DFT results

VO2(B), biaxially strained by +2% in the (100) plane, cell otherwise fixed | DFT (PBE) | DOS within ~0.4 eV of E_F: 0.433 states/eV per atom | spin polarisation of the electronic states near the Fermi level: 95.24 % | largest local magnetic moment (spin contribution): 0.942 μ_B | total energy per atom referenced to zero strain: 11.11 meV/atom | mean in-plane stress σ_∥ (positive = tensile): 7.155 GPa